Computed values

Cd$_2$AlGaBi$_2$Te$_2$ [Pm, no. 6]
functional: BEEF-vdW
remark: doubtful: it includes the strain energy of another functional's geometry
E$_{mix}$ (ref. CdGaBiTe and CdAlBiTe, both R3m): 0.635 meV atom⁻¹